Computed values

Compound & Case & Functional & Remark & Lower limit of log10 of the uptake rate on TiN(100) over that on SiO2 (250 °C) & Lower limit of log10 of the uptake rate on TiN(100) over that on SiO2 (350 °C) & Upper limit of log10 of the uptake rate on TiN(100) over that on SiO2 (250 °C) & Upper limit of log10 of the uptake rate on TiN(100) over that on SiO2 (350 °C) \\
\hline
clean TiN(100) vs. a-SiO$_{2}$ with 4.1 OH/nm² & initial uptake of tricarbonyl(trimethylenemethane)ruthenium after the inhibitor 1,2,4-triazole (100 Pa; a full layer wherever it stays), precursor partial pressure 10 Pa & transition-state theory on r2SCAN+rVV10 (no better than guessing on published processes) & this method missed its lab check on sticking probabilities; first steps on ideal surfaces, not a film's selectivity; one patch of a glass that a learned potential made; the limits are for a further step that takes 1 s or no time; the reference surface relaxed to a lower form; the slab has a lower form; this approach missed its lab check on selectivity; uptake on TiN(100) may be too low & -5.7 & -4.9 & -4.2 & -1.6 \\